First-principles data

compound, case, method, remark, C_Q (e²qQ/h) of ¹⁷O [MHz], electric field gradient asymmetry parameter
amorphous InGaZnO4 of low density (5.24 g/cm³), "O atom (bonded to 1 In, 1 Ga and 2 Zn; 3.01 Å from the defect) at an O vacancy holding one H (charge +1; as H on metal; the missing O was bonded to 1 Ga and 2 Zn; nearest metals Ga at 1.9 Å, Zn at 2.1 Å, Zn at 2.2 Å, Zn at 3.0 Å and Ga at 3.0 Å)", r2SCAN meta-GGA, such values missed their lab check; a learned potential made the glass; includes a lasting rearrangement of the glass, -1.84, 0.67